* SiO<sub>2</sub>(101) (α-cristobalite, single SiOH: 4.9 nm⁻²), surface O atom (bonded to Si, and to Zr of the adsorbate; 0.4 Å below the adsorbate-free surface's top heavy atom) beside reacted Zr(OiPr)4 (turned into C12H29O4Zr (with H from the slab, on O)), adsorption density 0.61 nm⁻²: r2SCAN+rVV10 (remark: other products may be lower) d_O-Si 1.58 angstrom, O–Zr(ads) bond length 2.11 angstrom